- HfMoP in P-62m: r2SCAN density 10.83 g/cm³, energy above competing phases -76 meV/atom, cohesive energy 6.16 eV/atom, states at Fermi level 0.33 per eV per atom
- Fe2Ni9Sb (0 0 1) in P4/mmm: r2SCAN surface energy 1.52 J/m²
- AsPSnZn in I212121: r2SCAN bulk modulus 68 GPa
- magnesium zirconate in R3c: derived from first-order quasi-harmonic phonons in HSE06 (with r2SCAN's k-mesh correction) thermoelastic relaxation strength at 300 K by HSE06 10.08 parts per thousand
- Er3InN in Pm-3m, wavelength: 555, thickness: 200: PBEsol, from the optical spectrum plasma energy of the free electrons 3.34 eV
- H2HfTe in R3m: r2SCAN+rVV10 shear modulus 66 GPa, Young's modulus 162 GPa
- Fe4O9Ti2 in P1: r2SCAN+U computed least direct gap 1.44 eV
- NSiTi2 in P63/mmc: Meep, on r2SCAN wire-grid extinction ratio at 365 nm 28.3 dB, wire-grid transmittance at 365 nm 66 %